DFT results

crystal  case  functional  remark  result
amorphous phase of La₂Si₂O₇  reaction La-O + NH3 → La-NH2 + H-O of one molecule with one La-O bond, one representative 2.68 Å La–O bond, attacked La bonded to 7 O, leaving O bonded to 1 Si and 3 La at 88°, 102° and 105° to the bond, molecule beside it, before reaction  r2SCAN+rVV10  a learned potential made the glass; other bonds change too  distance of the departing oxygen atom from the attacked lanthanum atom 5.16 Å; distance between the attacked La and the N of the molecule 2.42 Å; separation between the incoming molecule's N and the transferred H 1.02 Å; distance d(O–H) between the leaving and transferred atoms 2.29 Å
amorphous LaAlO3  reaction La-O + H2 → La-H + H-O of one molecule with one La-O bond, at one 2.4 Å bond picked for a low transition state, with the attacked La bonded to 7 O, and the leaving O to 1 Al and 2 La at angles of 102° and 125° to the bond, in the product  r2SCAN+rVV10  a learned potential made the glass; other bonds change too  distance of the departing oxygen atom from the attacked lanthanum atom 3.78 Å; separation between the La under attack and the incoming molecule's attacking H 2.35 Å; distance of the transferred hydrogen from the incoming molecule's attacking hydrogen 1.35 Å; distance d(O–H) between the leaving and transferred atoms 1.02 Å